Computed values

Task: estimate the r2SCAN meta-GGA result for TiTaFeRu [P4mm].
Answer: quadrupole coupling size (Ru) 7.49 MHz and highest NQR line (Ru) 2.25 MHz

Q: What does r2SCAN meta-GGA give for TiVH4 [P4/mmm]?
A: The quadrupole coupling size (V) is 0.730 MHz, the highest NQR line (V) is 0.156 MHz and the field gradient Vzz (H) is -0.02 ×10²¹ V/m².

Q: What does r2SCAN meta-GGA give for CaMg2CrN4 [Pmn2_1]?
A: The quadrupole coupling size (Mg) is 3.77 MHz, the highest NQR line (Mg) is 1.04 MHz, the field gradient Vzz (Cr) is -1.96 ×10²¹ V/m², the field gradient's asymmetry (Cr) is 0.58, the quadrupole coupling size (Cr) is 7.10 MHz and the highest NQR line (Cr) is 3.75 MHz.

Q: What does r2SCAN meta-GGA give for K2Li2ZrS4 [C2/m]?
A: The quadrupole coupling size (Li) is 0.034 MHz, the highest NQR line (Li) is 0.019 MHz, the field gradient Vzz (Zr) is -4.47 ×10²¹ V/m², the field gradient's asymmetry (Zr) is 0.60, the quadrupole coupling size (Zr) is 19.0 MHz and the highest NQR line (Zr) is 5.37 MHz.

Q: What does r2SCAN+rVV10 give for ScAlTe3 [Ama2]?
A: The quadrupole coupling size (Al) is 2.39 MHz and the highest NQR line (Al) is 0.686 MHz.

Task: estimate the r2SCAN+rVV10 result for BaBiAlSe4 [P2_1/m].
Answer: quadrupole coupling size (Bi) 252 MHz, highest NQR line (Bi) 39.9 MHz, field gradient Vzz (Al) -0.48 ×10²¹ V/m², field gradient's asymmetry (Al) 0.07, quadrupole coupling size (Al) 1.72 MHz and highest NQR line (Al) 0.514 MHz

Q: What does r2SCAN meta-GGA give for Sr3AgAl3Ge2 [P-62m]?
A: The quadrupole coupling size (Ge) is 79.4 MHz and the highest NQR line (Ge) is 13.2 MHz.

Task: estimate the r2SCAN meta-GGA result for SrCu4P3 [P4/mmm].
Answer: quadrupole coupling size (Cu) 4.16 MHz and highest NQR line (Cu) 2.15 MHz